Simulation summary

Within optB86b-vdW on r2SCAN geometries, Li_i migration in tetragonal Ta4N5 [I4/m, #87] (remark: not checked against measurements; the whole cell distorts, so it may depend on the cell's size; a lower path may be missing) is found to have a migration barrier (along [001]) of 5.53 eV, a upper bound on the migration barrier (in all three dimensions) of 5.63 eV and a solution energy at the highest saddle (against bulk Li) of 4.26 eV.